DFT results

Q: What does r2SCAN+rVV10//rev-vdW-DF2 give for Al(CH3)3Cl on the Al/Cu-terminated η2-CuAl(001) surface, with a the longest and b the shortest cell axis (remark: the same calculation in rev-vdW-DF2 missed its lab check)?
A: The reaction energy to form it from solid aluminum and gaseous CH4, HCl and H2 is -0.83 eV.

Q: What does hybrid DFT (HSE06) give for an N vacancy near the interface of SiO2 on GaN(1-100) (3.3 Å into the GaN from interface 1, at a site bonded to 4 Ga, Fermi level at the VBM of GaN, against N2 molecules) (remark: one site in one model; not checked against measurements)?
A: The ΔE_f, charge state +3 is -0.67 eV, the ΔE_f, charge state +2 is -0.05 eV, the ΔE_f, charge state +1 is 0.49 eV, the ΔE_f, charge state 0 is 3.52 eV and the ΔE_f, charge state -1 is 6.57 eV.